| Compound | Symmetry | Functional | Result |
|---|---|---|---|
| ZnMoTiHf | P4mm | DFT (r2SCAN) | shear modulus 42.8 GPa; Young's modulus 116 GPa; Poisson ratio 0.36; density 9.49 g/cm³; hydrostatic bulk modulus 133 GPa; universal anisotropy index 0.43 |
| Ac$_2$CeRb$_2$O$_6$ | C2/m | DFT (r2SCAN) | nearest neighbours (Ce–O) 2.23 Å; nearest neighbours (Ac–O) 2.48 Å; nearest neighbours (Rb–O) 2.96 Å |